Calculated properties

When monoclinic BiTl₂NaF₆ [#15] is calculated with r2SCAN+rVV10, the K_0 is 35 GPa. When orthorhombic YbAs₂O₄Cl [#30] is calculated with r²SCAN (remark: the magnetic order is undecided), the maximum on-site magnetic moment is 0.91 Bohr magnetons, the volume magnetization μ_0M is 0.10 T, the absolute value of the spin polarization at E_F is 73 % and the energy of the lowest non-ferromagnetic order relative to the ferromagnetic state is 0.0 meV per magnetic atom. When Ba4Fe3TiO12 [Im-3] is calculated with r2SCAN+U, the net spin moment is 0.6 μB per atom. When BaSrCr2O4 [P4/mmm] is calculated with r²SCAN, the maximum on-site magnetic moment is 2.75 Bohr magnetons, the volume magnetization μ_0M is 0.00 T and the energy of the lowest non-ferromagnetic order relative to the ferromagnetic state is -273.8 meV per magnetic atom. When cubic PdLi₃ [#223] is calculated with r²SCAN, the ρ is 3.60 g/cm3, the decomposition energy (negative if stable) is 28 meV atom⁻¹, the cohesive energy E_c is 2.45 eV/atom and the density of states at the Fermi energy is 0.25 per eV per atom. When triclinic BeSrGe₂S₆ [#1] is calculated with r²SCAN, the net spin moment is 0.0 μB per atom. We ran r²SCAN on tetragonal Al₅Fe₄Nb [#129] and found that its formation energy per atom is -0.2 eV/atom. We ran r²SCAN on hexagonal Zn₃Na₂RbAs₃ [#194] and found that its ρ is 4.29 g/cm3, its decomposition energy (negative if stable) is 0 meV atom⁻¹ and its cohesive energy E_c is 2.32 eV/atom. When Al(SeO3)Br·6H2O [R3] is calculated with a learned potential, harmonic, on a structure that the potential relaxed and DFT didn't, the lowest Γ-point optical phonon frequency from a machine-learned potential (negative if imaginary) is 67 1/cm, the highest zone-centre mode wavenumber from an ML force field neglecting LO/TO splitting is 3617 1/cm, the lowest phonon frequency at cell-doubling wavevectors from a machine-learning potential (negative if imaginary) is 19 1/cm, the wavenumber of the largest imaginary mode from a machine-learned force field (written as negative, 0 if absent) is 0 1/cm, the maximum phonon frequency (machine-learning potential) is 3687 1/cm and the average vibrational frequency calculated with a machine-learned force field is 1022 1/cm. We ran HSE on monoclinic La₂TeI₄ [#11] and found that its calculated bandgap energy is 2.1 eV. We ran PBEsol+DMFT at 600 K with a fixed double counting, paramagnetic on cubic Ni₃MnP₂ [#224] (double counting: fixed, kelvin: 600) and found that its paramagnetic DMFT band gap is 0.0 eV, its m*/m_DFT from DMFT is 1.7, its coefficient of the T-linear electronic heat capacity per formula unit in DMFT is 12.9 mJ/(mol K²), its largest long-lived local moment along one axis in paramagnetic DMFT is 1.0 Bohr magnetons and its largest equal-time local moment ⟨m_z²⟩^(1/2) from dynamical mean-field theory (DMFT) is 2.23 Bohr magnetons. When orthorhombic FeLaCaAs₄ [#42] is calculated with r²SCAN, the net spin moment is 0.0 μB per atom. When half-Heusler NiMgSb [#216] is calculated with r²SCAN, the ρ is 6.19 g/cm3, the decomposition energy (negative if stable) is -50 meV atom⁻¹, the cohesive energy E_c is 3.41 eV/atom and the density of states at the Fermi energy is 0.48 per eV per atom. We ran r²SCAN on tetragonal Mg₂TlNaF₆ [#123] and found that its ρ is 5.12 g/cm3, its decomposition energy (negative if stable) is 27 meV atom⁻¹ and its cohesive energy E_c is 4.45 eV/atom. We ran GGA-PBEsol on rhombohedral WZnBa₂O₆ [#166] and found that its ρ is 7.53 g/cm3. When TiIF3 [Cmcm] is calculated with r2SCAN+D4, the formation energy per atom is -2.9 eV/atom.